Simulation summary

At the r2SCAN with HSE06's shift level, amorphous Si86Sr8Al6 oxide (remark: a learned potential made the glass) shows a calculated optical gap E_opt from Tauc extrapolation of 7.00 eV and a refractive index n at λ = 633 nm of 1.523. According to r2SCAN with HSE06's shift, amorphous Te-Se-As-Sb (29 at.% Se, 17 at.% As and 11 at.% Sb, balance Te) (remark: a learned potential made the glass; this method failed a lab check: Tauc gap, between like materials) has a calculated optical gap E_opt from Tauc extrapolation of 0.798 eV. At the r2SCAN with HSE06's shift level, amorphous Al36Hf7.4O32.3N24.3 (remark: a learned potential made the glass) shows a calculated optical gap E_opt from Tauc extrapolation of 4.42 eV and a refractive index n at λ = 633 nm of 1.969. According to r2SCAN with HSE06's shift, amorphous S-Se-As-Te (28 at.% Se, 27 at.% As and 14 at.% Te, balance S) (remark: a learned potential made the glass; this method failed a lab check: Tauc gap, between like materials) has a calculated optical gap E_opt from Tauc extrapolation of 1.38 eV. According to r2SCAN with HSE06's shift, amorphous Te-Sb (46 at.% Sb, balance Te) (remark: a learned potential made the glass; this method failed a lab check: Tauc gap, between like materials) has a calculated optical gap E_opt from Tauc extrapolation of 0.558 eV. According to r2SCAN with HSE06's shift, amorphous Y90Al5Zr5 oxide (remark: a learned potential made the glass) has a calculated optical gap E_opt from Tauc extrapolation of 5.34 eV and a refractive index n at λ = 633 nm of 1.985. According to r2SCAN with HSE06's shift, amorphous Ge-Se-Si (40 at.% Se and 17 at.% Si, balance Ge) (remark: a learned potential made the glass; this method failed a lab check: Tauc gap, between like materials) has a calculated optical gap E_opt from Tauc extrapolation of 0.829 eV. At the r2SCAN with HSE06's shift level, amorphous Se-Si-Ge (19 at.% Si and 14 at.% Ge, balance Se) (remark: a learned potential made the glass; this method failed a lab check: Tauc gap, between like materials) shows a calculated optical gap E_opt from Tauc extrapolation of 1.65 eV. At the r2SCAN with HSE06's shift level, amorphous scandium aluminum hafnium oxide (Sc0.4Al0.34Hf0.26O1.63) (remark: a learned potential made the glass) shows a calculated optical gap E_opt from Tauc extrapolation of 5.66 eV and a refractive index n at λ = 633 nm of 1.957. At the r2SCAN with HSE06's shift level, amorphous hafnium titanium strontium oxide (Hf0.56Ti0.24Sr0.2O1.8) (remark: a learned potential made the glass) shows a calculated optical gap E_opt from Tauc extrapolation of 4.50 eV and a refractive index n at λ = 633 nm of 2.048. At the r2SCAN with HSE06's shift level, amorphous Ta-Y-O (cation ratio Ta:Y = 77:23) (remark: a learned potential made the glass) shows a calculated optical gap E_opt from Tauc extrapolation of 4.76 eV and a refractive index n at λ = 633 nm of 2.091. At the r2SCAN with HSE06's shift level, amorphous Hf19.3La15Si4.2O45.5N16 (remark: a learned potential made the glass) shows a calculated optical gap E_opt from Tauc extrapolation of 4.02 eV and a refractive index n at λ = 633 nm of 2.182. According to r2SCAN with HSE06's shift, amorphous Hf-Al-O (cation ratio Hf:Al = 93:7) (remark: a learned potential made the glass) has a calculated optical gap E_opt from Tauc extrapolation of 5.44 eV and a refractive index n at λ = 633 nm of 2.082. At the r2SCAN with HSE06's shift level, amorphous Te-Sb-Ge (39 at.% Sb and 21 at.% Ge, balance Te) (remark: a learned potential made the glass; this method failed a lab check: Tauc gap, between like materials) shows a calculated optical gap E_opt from Tauc extrapolation of 0.314 eV. At the r2SCAN with HSE06's shift level, amorphous Hf32.8Al6.7O30.3N30.3 (remark: a learned potential made the glass) shows a calculated optical gap E_opt from Tauc extrapolation of 3.43 eV and a refractive index n at λ = 633 nm of 2.405. According to r2SCAN with HSE06's shift, amorphous lanthanum hafnium tantalum oxide (La0.5Hf0.28Ta0.22O1.86) (remark: a learned potential made the glass) has a calculated optical gap E_opt from Tauc extrapolation of 5.19 eV and a refractive index n at λ = 633 nm of 2.076.